Simulation summary

Crystal & Symmetry & Case & Method & Remark & Result \\
\hline
sapphire (Al₂O₃) & - & interstitial nickel atom (Niᵢ), total magnetic moment 1 μB for q = -1 and 0 μB for q = -2 & HISS & one charge is never the lowest (negative U) & mass-weighted displacement ΔQ between the charge states (-1/-2) 3.80 amu^½ Å; largest displacement of an atom between the charge states (-1/-2) 0.63 Å \\
AlOs & Pm3̄m & vacancy-assisted iridium migration, substitutional on the Al site, paired with V_Al & DFT (r2SCAN) & not checked against measurements; an upper bound; activation energies built on it missed their lab check & migration barrier (in all three dimensions) 4.85 eV; top of the highest hop in which the guest moves (above the lowest guest-vacancy pair) 2.56 eV \\
Al₃As₄In & P4̄3m & potassium substituting for aluminum (K_Al), ordered alloy & r2SCAN with HSE06 band edges + a polaron self-interaction correction & such peaks were too low in GaN & emission peak if radiative (electron capture at charge -1) 0.72 eV \\
the reactant complex of the gas-phase abstraction Ru(acac)2(CO)2 + OH → Ru(CH3C(O)CHC(CH2)O)(acac)(CO)2 + H2O & - & doublet; acac: acetylacetonate & ωB97X-D3(BJ) & - & entropy at 298 K and 1 bar relative to the separated reactants -131.1 J/(mol K); C-O distance (additional bond between the two reactants) 2.34 Å; C-O Mayer bond order (additional bond between the two reactants) 0.22; total Hirshfeld charge on the first reactant's atoms 0.16 e; net spin population on the first reactant's atoms 0.22 \\
bond scission in SiH₂CH₃* to give CH₃* and SiH₂* on ZrSi₂(021) with Si termination (axis convention c < a < b) & - & - & RPBE//rev-vdW-DF2 & not checked against measurements & reaction energy (each species adsorbed separately) -0.03 eV \\
amorphous 2:1:3 indium-gallium-zinc oxide & - & O atom (bonded to 1 In and 2 Zn; 3.08 Å from the defect) at an O vacancy with one H 3.7 Å away (charge +1; as H on metal; the missing O was bonded to 3 In and 2 Zn; the metals nearest to the vacant site are Zn at 2.2 Å, In at 2.2 Å, In at 2.3 Å, In at 2.5 Å and Zn at 2.5 Å) & DFT (r2SCAN) & not checked against measurements; a learned potential made the glass; without the cell's charged background, about 0.2 eV higher per unit of positive charge; with the core hole its sign may differ & initial-state O 1s binding-energy shift (relative to its element's mean in the defect-free film) -0.14 eV; initial-state O 1s binding-energy shift (relative to the same atom without the defect) 0.10 eV \\
amorphous GaZnO_x (Ga/Zn = 5/1) & - & Ga atom (bonded to 4 O; 2.58 Å from the defect) at an O vacancy holding one H (charge +1; as H on metal; the missing O was bonded to 3 Ga; nearest metals Ga at 1.7 Å, Ga at 1.8 Å, Ga at 2.6 Å, Ga at 3.3 Å and Ga at 3.4 Å) & LAK on r2SCAN geometries & such values missed their lab check; a learned potential made the glass; includes a lasting rearrangement of the glass & quadrupole coupling C_Q of ⁷¹Ga 19.2 MHz \\
TiO₂ glass & - & reaction Ti-O + H2S → Ti-SH + H-O of one molecule with one Ti-O bond, at one 2.08 Å bond picked for a low transition state and for a low product, with the attacked Ti bonded to 5 O, and the leaving O to 2 Ti at an angle of 143° to the bond, in the product & r2SCAN+rVV10 & a learned potential made the glass; other bonds change too; the attacked bond doesn't fully break & Bader charge of the attacked Ti 2.28 e; Bader charge of the leaving O -1.26 e; Bader charge of the molecule's S -0.46 e; Bader charge of the transferred H 0.66 e \\
otherwise clean Ge(001)-(2×1) surface & - & reaction NH2* → NH* + H* (decomposition of an adsorbed fragment; the group's H moves to a surface Ge atom that is two bonds from its site, and its N atom bonds to a surface Ge atom that is bonded to its site) at neighbouring atoms of two dimers in one row (Ge-NH2 and Ge-H), in-plane supercell area 2.56 nm² & HSE06-D3(BJ)//r2SCAN+rVV10 & not checked against measurements & reaction energy (to the product, at the best site found) 0.36 eV \\
post-reaction complex for the gas-phase ligand metathesis WH₃(O)F + SiH₄ → WH₄(O) + SiH₃F & - & singlet state & ωB97X-V & - & Si-F distance (bond that the reaction forms) 1.61 Å; Si-F Mayer bond order (bond that the reaction forms) 1.08 \\
Cl diffusion along the Σ9 (221)[1-10] symmetric tilt grain boundary in bcc Mo & - & - & DFT (r2SCAN) & this method missed its lab check & migration barrier of the pair of substitutional Cl and a vacancy on Mo sites (along [1-10]) 1.74 eV; migration barrier of the pair of substitutional Cl and a vacancy on Mo sites (along [11-4]) 2.44 eV; migration barrier of the Cl interstitial or interstitialcy (along [1-10]) 1.99 eV; migration barrier of the Cl interstitial or interstitialcy (along [11-4]) 2.18 eV \\
clean (112̄0) surface of AlN & - & reaction N2H4(g) → N2H3* + H* (dissociative adsorption; N2H3 goes to the Al atom and H to the N atom) at two bonded surface atoms (bare Al and bare N), A_cell = 1.07 nm² & r2SCAN+rVV10 & - & zero-point correction to the activation barrier (from the adsorbed state) -0.08 eV; zero-point correction to the transition-state energy (relative to the separated reactants) -0.03 eV; zero-point correction to the adsorption energy before reaction 0.05 eV; zero-point correction to the reaction energy (from the separated reactants to the product) 0.06 eV \\
interstitial H in non-crystalline In-Hf oxide of metal ratio In:Hf = 5:1 & - & - & r2SCAN + transition-state theory & a learned potential made the glass; the activation energy is too high, to judge by measurements on In-Ga-Zn oxides & standard deviation over samples of the activation energy of the defect's diffusivity (charge +1, 100 to 400 °C) 0.22 eV \\
NZr & Fm3̄m & vacancy-assisted antimony migration, substitutional on the Zr site, paired with V_Zr & DFT (r2SCAN) & not checked against measurements; activation energies built on it missed their lab check & migration barrier (in all three dimensions) 3.74 eV; top of the highest hop in which the guest moves (above the lowest guest-vacancy pair) 1.23 eV \\
Mo₃Si & Pm3̄n & unsupported (110) film with a thickness of 1.12 nm, made, thickness 13 atomic layers, two Si-terminated surfaces, T = 300 K, I ∥ [001] & DFT (r2SCAN) & not checked against measurements & ballistic conductance per width (Fermi level shifted by -0.2 eV) 6.67 G₀/nm; ballistic conductance per width (Fermi level shifted by -0.1 eV) 7.04 G₀/nm; ballistic conductance per width (Fermi level shifted by +0.1 eV) 9.10 G₀/nm; ballistic conductance per width (Fermi level shifted by +0.2 eV) 9.67 G₀/nm \\
aminated monoclinic HfO2(001), with 3.8 bridging NH2 and 3.8 bridging OH per nm² & - & band of the symmetric N-H stretch of weakly hydrogen-bonded NH2 bonded to two Hf (2 modes per cell) at the reacting site after the step N-H* + HfCl4 → N-HfCl3* + HCl, 1.1 nm² cell & DFT-PBEsol & such values missed their lab check in r2SCAN+rVV10; the product may have lower forms & harmonic wavenumber (intensity-weighted mean) 3338 cm-1 \\